Computed values

* O₂* -> 2 O* on Al-terminated NiAl(100): harmonic transition-state theory on rev-vdW-DF2 (remark: this method missed its lab check on barriers; the path may rise further; it probably has a faster way to split; only an estimate, as no saddle converged) log10 of the forward rate constant in s⁻¹ at 200 °C 12.3, log10 of the forward rate constant in s⁻¹ at 300 °C 12.3, log10 of the forward rate constant in s⁻¹ at 400 °C 12.3, log10 of the reverse rate constant in s⁻¹ at 300 °C, per site at unit coverages -27.0, log₁₀ of the surface reaction probability per collision from the gas phase at 300 °C 0.0
* CH₃CH₂OH* → CH₃CHOH* + H* on Ru(0001) with 1.9 chd per nm², 1.59 nm² cell, chd: 1,3-cyclohexadiene: harmonic transition-state theory on rev-vdW-DF2 (remark: this method missed its lab check on clean surfaces' barriers) log10 of the forward rate constant in s⁻¹ at 200 °C 6.1, log10 of the forward rate constant in s⁻¹ at 300 °C 7.2, log10 of the forward rate constant in s⁻¹ at 400 °C 8.0, log10 of the reverse rate constant in s⁻¹ at 300 °C, per site at unit coverages 5.3
* reaction Cu(CH₃C(CH₂)CH₃)* → Cu* + CH₃C(CH₂)CH₃* on Al/Cu-terminated θ-CuAl₂(101): harmonic transition-state theory on RPBE//rev-vdW-DF2 log10 of the forward rate constant in s⁻¹ at 200 °C 5.4, log10 of the forward rate constant in s⁻¹ at 300 °C 6.6, log10 of the forward rate constant in s⁻¹ at 400 °C 7.4, log10 of the reverse rate constant in s⁻¹ at 300 °C, per site at unit coverages 6.8
* SiH₂Cl₂* → SiHCl₂* + H* over Si-terminated tetragonal WSi₂(112) in the presence of 4.8 CH₃ per nm², supercell area of 1.24 nm²: harmonic transition-state theory on RPBE//rev-vdW-DF2 (remark: the surface itself rearranges; the saddle is mainly another motion than the bond's breaking; the reactant is unbound in this method, so this means little) log10 of the forward rate constant in s⁻¹ at 200 °C -7.7, log10 of the forward rate constant in s⁻¹ at 300 °C -4.3, log10 of the forward rate constant in s⁻¹ at 400 °C -2.0
* H₂O* → OH* + H* on EtCp-precovered Ir(111) (1.9 EtCp/nm²), supercell area of 1.61 nm²: harmonic transition-state theory on RPBE//rev-vdW-DF2 log10 of the forward rate constant in s⁻¹ at 200 °C 2.0, log10 of the forward rate constant in s⁻¹ at 300 °C 3.6, log10 of the forward rate constant in s⁻¹ at 400 °C 4.7, log10 of the reverse rate constant in s⁻¹ at 300 °C, per site at unit coverages 5.2, log10 of the reactive sticking coefficient at 300 °C, neglecting site blocking by the layer -11.1
* reaction Ti(N(CH3)2)3(Cp)* → Ti(CH3NCH2)(N(CH3)2)2(Cp)* + H* on N/Ti-terminated TiN(100): harmonic transition-state theory on rev-vdW-DF2 (remark: this method missed its lab check on barriers; the barrier may be too low, as DFT didn't follow the whole path) log10 of the forward rate constant in s⁻¹ at 200 °C 4.8, log10 of the forward rate constant in s⁻¹ at 300 °C 6.1, log10 of the forward rate constant in s⁻¹ at 400 °C 7.0, log10 of the reverse rate constant in s⁻¹ at 300 °C, per site at unit coverages 3.0, log₁₀ of the surface reaction probability per collision from the gas phase at 300 °C -7.5
* dissociation of adsorbed Al(CH₃O)Cl into adsorbed AlCl and CH₃O on the Al-terminated (110) surface of D0₂₃ ZrAl₃: harmonic transition-state theory on optB88-vdW//rev-vdW-DF2 (remark: the same calculation in rev-vdW-DF2 missed its lab check on barriers) log10 of the forward rate constant in s⁻¹ at 200 °C 4.8, log10 of the forward rate constant in s⁻¹ at 300 °C 6.1, log10 of the forward rate constant in s⁻¹ at 400 °C 7.0, log10 of the reverse rate constant in s⁻¹ at 300 °C, per site at unit coverages 9.3
* the reaction Pt(CH2CHCH2)2* → Pt(CH2CHCH2)(CH2CHCH)* + H* on Si-terminated PtSi(011) (axes b < a < c) precovered with 3.8 CH3 per nm², 1.58 nm² cell: harmonic transition-state theory on r²SCAN+rVV10//rev-vdW-DF2 (remark: the same calculation in rev-vdW-DF2 missed its lab check on clean surfaces' barriers; the layer rearranges into a higher form than its reference, and a lower one may exist; the barrier may be too high, as the path starts above the reactants' lowest state; the barrier may be too low, as DFT didn't follow the whole path; may be too fast, as any rise to the separated fragments isn't counted) log10 of the forward rate constant in s⁻¹ at 200 °C -0.6, log10 of the forward rate constant in s⁻¹ at 300 °C 1.8, log10 of the forward rate constant in s⁻¹ at 400 °C 3.5
* reaction Al(CH3CH(CH2)CH3)3I* → Al(CH3CH(CH2)CH3)2I* + CH3CH(CH2)CH3* on Al/Cu-terminated η2-CuAl(001) (axes b < c < a): harmonic transition-state theory on RPBE//rev-vdW-DF2 (remark: no saddle was found on the path) log10 of the forward rate constant in s⁻¹ at 200 °C 11.1, log10 of the forward rate constant in s⁻¹ at 300 °C 11.7, log10 of the forward rate constant in s⁻¹ at 400 °C 12.1, log10 of the reverse rate constant in s⁻¹ at 300 °C, per site at unit coverages 6.4
* splitting of Hf(NH₂)Br₂* into HfBr₂* + NH₂* on the mixed hafnium/nitrogen-terminated HfN(100) surface: harmonic transition-state theory on r²SCAN+rVV10//rev-vdW-DF2 (remark: the same calculation in rev-vdW-DF2 missed its lab check on barriers) log10 of the forward rate constant in s⁻¹ at 200 °C 1.3, log10 of the forward rate constant in s⁻¹ at 300 °C 3.3, log10 of the forward rate constant in s⁻¹ at 400 °C 4.8, log10 of the reverse rate constant in s⁻¹ at 300 °C, per site at unit coverages 8.4
* the reaction ScI* → Sc* + I* on Sc/Si-terminated ScSi(010) (axes c < a < b): harmonic transition-state theory on RPBE//rev-vdW-DF2 log10 of the forward rate constant in s⁻¹ at 200 °C 5.9, log10 of the forward rate constant in s⁻¹ at 300 °C 7.0, log10 of the forward rate constant in s⁻¹ at 400 °C 7.8, log10 of the reverse rate constant in s⁻¹ at 300 °C, per site at unit coverages 10.2
* reaction Ni(CH2CHCH2)(Cp)* → Ni(Cp)* + CH2CHCH2* on Ni/Si-terminated NiSi(111) precovered with 2.6 H per nm², supercell area of 1.16 nm²: harmonic transition-state theory on RPBE//rev-vdW-DF2 (remark: the layer rearranges into a higher form than its reference, and a lower one may exist; the barrier may be too high, as the path starts above the reactants' lowest state; may be too fast, as any rise to the separated fragments isn't counted; the reactant is unbound in this method, so this means little) log10 of the forward rate constant in s⁻¹ at 200 °C 3.1, log10 of the forward rate constant in s⁻¹ at 300 °C 5.0, log10 of the forward rate constant in s⁻¹ at 400 °C 6.2
* reaction Ru(chd)(CO)3* → Ru(cyclo[CH2CHCHCHCHCH])(CO)3* + H* on Al-terminated RuAl(100) precovered with 16.1 H per nm², 1.61 nm² cell, chd: 1,3-cyclohexadiene: harmonic transition-state theory on rev-vdW-DF2 (remark: this method missed its lab check on clean surfaces' barriers; may be too fast, as any rise to the separated fragments isn't counted) log10 of the forward rate constant in s⁻¹ at 200 °C 1.3, log10 of the forward rate constant in s⁻¹ at 300 °C 3.4, log10 of the forward rate constant in s⁻¹ at 400 °C 4.8
* reaction Rh(acac)(cod)* → Rh(cod)* + acac* on Rh(211) precovered with 5.6 CH3 per nm², 1.78 nm² cell, acac: acetylacetonate, cod: 1,5-cyclooctadiene: harmonic transition-state theory on rev-vdW-DF2 (remark: this method missed its lab check on clean surfaces' barriers; the barrier may be too high, as the path starts above the reactants' lowest state; DFT didn't follow the whole path; may be too fast, as any rise to the separated fragments isn't counted) log10 of the forward rate constant in s⁻¹ at 200 °C 10.0, log10 of the forward rate constant in s⁻¹ at 300 °C 10.7, log10 of the forward rate constant in s⁻¹ at 400 °C 11.1, log10 of the reactive sticking coefficient at 300 °C, neglecting site blocking by the layer -0.6
* the reaction Ni(CH2CHCH2)2* → Ni(CH2CHCH2)(CH2CHCH)* + H* on Al-terminated Ni2Al3(10-11): harmonic transition-state theory on rev-vdW-DF2 (remark: this method missed its lab check on barriers) log10 of the forward rate constant in s⁻¹ at 200 °C 5.9, log10 of the forward rate constant in s⁻¹ at 300 °C 7.1, log10 of the forward rate constant in s⁻¹ at 400 °C 7.9, log10 of the reverse rate constant in s⁻¹ at 300 °C, per site at unit coverages 1.1, log₁₀ of the surface reaction probability per collision from the gas phase at 300 °C 0.0
* Ti(CH₃)Cl₃(ads) → Ti(CH₃)Cl₂(ads) + Cl(ads) on C54-TiSi₂(131) (Si/Ti termination, a < b < c): harmonic transition-state theory on r²SCAN+rVV10//rev-vdW-DF2 (remark: the same calculation in rev-vdW-DF2 missed its lab check on barriers; the barrier may be too low, as DFT didn't follow the whole path; it probably has a faster way to split) log10 of the forward rate constant in s⁻¹ at 200 °C 11.6, log10 of the forward rate constant in s⁻¹ at 300 °C 11.8, log10 of the forward rate constant in s⁻¹ at 400 °C 12.0, log10 of the reverse rate constant in s⁻¹ at 300 °C, per site at unit coverages 1.4, log₁₀ of the surface reaction probability per collision from the gas phase at 300 °C 0.0
* the reaction Sc(CH3)Cp2* → ScCp2* + CH3* on Al/Sc-terminated Al3Sc(111): harmonic transition-state theory on RPBE//rev-vdW-DF2 (remark: an adsorbate's ring lies on the surface, and has nearly left its metal) log10 of the forward rate constant in s⁻¹ at 200 °C 11.7, log10 of the forward rate constant in s⁻¹ at 300 °C 12.0, log10 of the forward rate constant in s⁻¹ at 400 °C 12.2
* the reaction cyclo[C(CH)CCHCHCH]* → cyclo[CCCHCHCH]* + CH* on Si-terminated ZrSi2(021) (axes c < a < b): harmonic transition-state theory on RPBE//rev-vdW-DF2 (remark: a much lower path may exist) log10 of the forward rate constant in s⁻¹ at 200 °C -6.8, log10 of the forward rate constant in s⁻¹ at 300 °C -3.2, log10 of the forward rate constant in s⁻¹ at 400 °C -0.7, log10 of the reverse rate constant in s⁻¹ at 300 °C, per site at unit coverages -3.3
* reaction CpH* → (Cp)* + H* on Ni-terminated δ-Ni2Si(100) (axes b < a < c) precovered with 15.3 Si per nm², supercell area of 1.05 nm²: harmonic transition-state theory on rev-vdW-DF2 (remark: this method missed its lab check on clean surfaces' barriers) log10 of the forward rate constant in s⁻¹ at 200 °C 2.4, log10 of the forward rate constant in s⁻¹ at 300 °C 4.5, log10 of the forward rate constant in s⁻¹ at 400 °C 6.0, log₁₀ of the surface reaction probability per collision from the gas phase at 300 °C -2.6
* the reaction MoO2Br2* → MoO2Br* + Br* on Si-terminated Mo3Si(110) precovered with 3.7 N(CH3)2 per nm², 1.35 nm² cell: harmonic transition-state theory on optB88-vdW//rev-vdW-DF2 (remark: the same calculation in rev-vdW-DF2 missed its lab check on clean surfaces' barriers; the layer rearranges into a higher form than its reference, and a lower one may exist; the barrier may be too high, as the path starts above the reactants' lowest state; the search may have missed a lower arrangement of the layer; may be too fast, as any rise to the separated fragments isn't counted) log10 of the forward rate constant in s⁻¹ at 200 °C 5.0, log10 of the forward rate constant in s⁻¹ at 300 °C 6.3, log10 of the forward rate constant in s⁻¹ at 400 °C 7.2
* MoSi₂(110) surface step CH₃I(a) → CH₃(a) + I(a) (tetragonal phase, Mo/Si-terminated): harmonic transition-state theory on rev-vdW-DF2 (remark: this method missed its lab check on barriers) log10 of the forward rate constant in s⁻¹ at 200 °C 6.2, log10 of the forward rate constant in s⁻¹ at 300 °C 7.3, log10 of the forward rate constant in s⁻¹ at 400 °C 8.1, log10 of the reverse rate constant in s⁻¹ at 300 °C, per site at unit coverages -0.6, log₁₀ of the surface reaction probability per collision from the gas phase at 300 °C -0.1
* reaction MoCp(CO)2(NO)* → MoCp(CO)2* + NO* on Mo(110) precovered with 9.1 CO per nm², supercell area of 1.75 nm²: harmonic transition-state theory on optB88-vdW//rev-vdW-DF2 (remark: the same calculation in rev-vdW-DF2 missed its lab check on clean surfaces' barriers; an adsorbed state may be short-lived; the barrier may be too high, as the path starts above the reactants' lowest state; the saddle has no imaginary mode on a rigid slab; a lower path, on which other bonds change too, may exist; may be too fast, as any rise to the separated fragments isn't counted) log10 of the forward rate constant in s⁻¹ at 200 °C -5.3, log10 of the forward rate constant in s⁻¹ at 300 °C -2.0, log10 of the forward rate constant in s⁻¹ at 400 °C 0.4
* splitting of H₂* into 2 H* on Si-terminated CoSi₂(111) with Cl precoverage of 9.9 per nm², supercell area of 1.12 nm²: harmonic transition-state theory on RPBE//rev-vdW-DF2 (remark: the surface itself rearranges; the layer rearranges into a lower form than its reference; the layer has a lower arrangement that the search missed; the barrier may be too high, as the path starts above the reactants' lowest state; counts from the reactant's rearranged layer; the top may be too high, as its layer is in a higher form than the reactant's; may include a further rebuilding of the surface; DFT didn't follow the whole path) log10 of the forward rate constant in s⁻¹ at 200 °C -11.0, log10 of the forward rate constant in s⁻¹ at 300 °C -7.2, log10 of the forward rate constant in s⁻¹ at 400 °C -4.5
* decomposition of surface-bound SiClN(CH₃)₂ to surface-bound N(CH₃)₂ and SiCl on silicon-terminated Mo₅Si₃(110): harmonic transition-state theory on optB88-vdW//rev-vdW-DF2 (remark: the same calculation in rev-vdW-DF2 missed its lab check on barriers) log10 of the forward rate constant in s⁻¹ at 200 °C 1.8, log10 of the forward rate constant in s⁻¹ at 300 °C 3.5, log10 of the forward rate constant in s⁻¹ at 400 °C 4.7, log10 of the reverse rate constant in s⁻¹ at 300 °C, per site at unit coverages 1.8
* TaF₅* + H* → TaF₄* + HF* at the Si-terminated (101̄2) facet of TaSi₂ with 13.8 H per nm² already preadsorbed, supercell area of 1.53 nm²: harmonic transition-state theory on r²SCAN+rVV10//rev-vdW-DF2 (remark: the same calculation in rev-vdW-DF2 missed its lab check on clean surfaces' barriers; the surface itself rearranges; the barrier may be too high, as the path starts above the reactants' lowest state; the layer rearranges into a higher form than its reference, and a lower one may exist; the barrier may be too low, as DFT didn't follow the whole path; DFT didn't follow the whole path; may be too fast, as any rise to the separated fragments isn't counted) lg(kf/s⁻¹) at 200 °C, site-normalised, unit coverages -11.2, lg(kf/s⁻¹) at 300 °C, site-normalised, unit coverages -7.0, lg(kf/s⁻¹) at 400 °C, site-normalised, unit coverages -4.0
* reaction HCl* → Cl* + H* on Si-terminated NiSi₂(111) precovered with 15.6 Ni per nm², supercell area of 1.15 nm²: harmonic transition-state theory on rev-vdW-DF2 (remark: this method missed its lab check on clean surfaces' barriers) log10 of the forward rate constant in s⁻¹ at 200 °C 12.3, log10 of the forward rate constant in s⁻¹ at 300 °C 12.2, log10 of the forward rate constant in s⁻¹ at 400 °C 12.2, log10 of the reverse rate constant in s⁻¹ at 300 °C, per site at unit coverages 8.8, log₁₀ of the surface reaction probability per collision from the gas phase at 300 °C 0.0
* surface reaction CH₃NC(CH₃)O(ads) + O(ads) → CH₃C(O)NCH₂(ads) + OH(ads) on Cu(111): harmonic transition-state theory on rev-vdW-DF2 (remark: this method missed its lab check on barriers) lg(kf/s⁻¹) at 200 °C, site-normalised, unit coverages 2.9, lg(kf/s⁻¹) at 300 °C, site-normalised, unit coverages 4.6, lg(kf/s⁻¹) at 400 °C, site-normalised, unit coverages 5.7, log10 of the reverse rate constant in s⁻¹ at 300 °C, per site at unit coverages 6.2
* the reaction Co(acac)3* → Co(acac)2* + acac* on Co/Si-terminated CoSi(100) precovered with 5.1 Cl per nm², 1.56 nm² cell, acac: acetylacetonate: harmonic transition-state theory on optB88-vdW//rev-vdW-DF2 (remark: the same calculation in rev-vdW-DF2 missed its lab check on clean surfaces' barriers; only an estimate, as no saddle converged; may be too fast, as any rise to the separated fragments isn't counted) log10 of the forward rate constant in s⁻¹ at 200 °C -2.2, log10 of the forward rate constant in s⁻¹ at 300 °C -0.1, log10 of the forward rate constant in s⁻¹ at 400 °C 1.4, log10 of the reactive sticking coefficient at 300 °C, neglecting site blocking by the layer -11.1
* surface reaction CHCHCCHCH(a) → CHCHCCHC(a) + H(a) on the Si termination of HfSi(210) (unit cell axes b < c < a): harmonic transition-state theory on RPBE//rev-vdW-DF2 log10 of the forward rate constant in s⁻¹ at 200 °C 3.1, log10 of the forward rate constant in s⁻¹ at 300 °C 4.8, log10 of the forward rate constant in s⁻¹ at 400 °C 6.0, log10 of the reverse rate constant in s⁻¹ at 300 °C, per site at unit coverages 5.8
* reaction MoCpN* + H* → MoN* + CpH* on Mo/N-terminated β-Mo2N(001): harmonic transition-state theory on r²SCAN+rVV10//rev-vdW-DF2 (remark: the same calculation in rev-vdW-DF2 missed its lab check on barriers; only an estimate, as no saddle converged) lg(kf/s⁻¹) at 200 °C, site-normalised, unit coverages -18.0, lg(kf/s⁻¹) at 300 °C, site-normalised, unit coverages -12.7, lg(kf/s⁻¹) at 400 °C, site-normalised, unit coverages -9.1, log10 of the reverse rate constant in s⁻¹ at 300 °C, per site at unit coverages -5.6
* Si₂H₆(ads) → SiH₃SiH₂(ads) + H(ads) over Si-precovered (14.4 per nm²) Ru/Si-terminated RuSi(110) of the CsCl type, supercell area of 0.97 nm²: harmonic transition-state theory on r²SCAN+rVV10//rev-vdW-DF2 (remark: the same calculation in rev-vdW-DF2 missed its lab check on clean surfaces' barriers) log10 of the forward rate constant in s⁻¹ at 200 °C 5.4, log10 of the forward rate constant in s⁻¹ at 300 °C 6.5, log10 of the forward rate constant in s⁻¹ at 400 °C 7.3, log₁₀ of the surface reaction probability per collision from the gas phase at 300 °C -5.9